{"compound": "hexagonal LiO", "space_group": "P63/mmc", "system": "+4.5% shear strain between [0001] and [11-20]", "method": "LDA", "static ε_r": 8.7}
{"compound": "molybdenum carbide Mo₃C", "space_group": "#71", "method": "LDA", "density of electronic states g(E) within roughly 0.2 eV on either side of the Fermi level [states/eV per atom]": 0.731, "Fermi velocity averaged over the Fermi surface [10⁵ m/s]": 4.323}